Simulation summary

We ran r2SCAN on HSE06 geometries on Ir_{Zn} in wurtzite ZnO (charge +1, spin 1, about Cs symmetry, nucleus: Zn with 4 O at 1.96 to 1.97 Å, 3.43 Å from the atom with the most spin, mean of 2 alike) and found that its C_Q(⁶⁷Zn) is 3.87 MHz and its spin-up minus spin-down electron count in the atom's Voronoi cell is 0.010 electrons.